1. Pt7Ag5 [C2/m]: EAM (force field) cell volume per atom 15.2 Å³ per atom
2. Sc6PtTe2 [P31m]: r²SCAN+SOC mean density of states in a window of roughly ±0.4 eV centred on EF 0.987 states/eV per atom
3. Sc2InN [Cmcm], neutral N vacancy, 32-atom cell: r2SCAN meta-GGA mean radial shift ⟨Δr⟩ of the defect's first neighbours (negative if inward) 0.089 Å, maximum host-atom displacement 0.133 Å
4. Fe2IrAl3 [P4/mmm], (101) slab, 11.0 Å film: GGA-PBEsol magnetization M 0.34 Bohr magnetons per atom